Calculated properties

PBEsol run on Al1 B1 N1 Sb1 in Pmm2, at 9 gigapascals finished: longest N–X distance (X = first-shell neighbor) = 1.562 Å, relative change in volume ΔV/V_0 = -8.126 %
PBEsol run on N2 O1 Ti1 Zr1 in Cm, at 10 gigapascals finished: longest N–X distance (X = first-shell neighbor) = 2.268 Å, relative change in volume ΔV/V_0 = -3.835 %
PBEsol run on N3 Nb1 Ta2 in Imm2 finished: longest N–X distance (X = first-shell neighbor) = 2.225 Å
PBEsol run on Al1 N5 Sc3 Y1 in Cm (remark: doubtful) finished: longest N–X distance (X = first-shell neighbor) = 2.374 Å
PBE+D3(BJ) run on GaB3N2P2 in Imm2, +1.6% biaxial strain in the (010) plane finished: longest N–X distance (X = first-shell neighbor) = 1.684 Å, lattice strain Δd/d_0 of the (010) planes = -2.410 %
PBE run on C3 N1 Ta2 W2 in Fmm2, -3% isotropic strain within the (001) plane finished: longest N–X distance (X = first-shell neighbor) = 2.218 Å, lattice strain Δd/d_0 of the (001) planes = 1.938 %
r2SCAN run on ordered Sc1.5Al1.5YN4 in Cm, -2.4% isotropic strain within the (010) plane finished: longest N–X distance (X = first-shell neighbor) = 2.346 Å, lattice strain Δd/d_0 of the (010) planes = 1.834 %
r2SCAN run on In1 N6 Sc4 Y1 in Cm, +1% isotropic strain within the (100) plane finished: longest N–X distance (X = first-shell neighbor) = 2.408 Å, lattice strain Δd/d_0 of the (100) planes = -0.684 %
PBEsol run on Al1 As1 B1 N1 in Pmm2, at 4 gigapascals finished: longest N–X distance (X = first-shell neighbor) = 1.560 Å, relative change in volume ΔV/V_0 = -2.769 %
PBEsol run on Al3 In2 N8 Y3 in Cm, -2.4% isotropic strain within the (001) plane finished: longest N–X distance (X = first-shell neighbor) = 2.473 Å, lattice strain Δd/d_0 of the (001) planes = 2.102 %
PBE run on Nb3N5 in Cmcm, +3.6% uniaxial strain along [100] finished: longest N–X distance (X = first-shell neighbor) = 2.296 Å, average Poisson strain = -1.242 %
PBE run on C1 Hf2 N2 V1 in Immm (remark: doubtful) finished: longest N–X distance (X = first-shell neighbor) = 2.270 Å